Calculated properties

When Al on Sn's site next to N on O's site in rutile SnO2 (space group P42/mnm) (charge -1, spin 1/2, about C2v symmetry, nucleus: Sn with 6 O at 2.04 to 2.07 Å, 4.78 Å from the atom with the most spin) is calculated with PBEsol on HSE06 geometries (remark: the isotropic part lacks core polarization), the isotropic ¹¹⁹Sn hyperfine coupling a is 52.4 MHz and the axial ¹¹⁹Sn hyperfine coupling b (A∥ = a + 2b) is 0.79 MHz.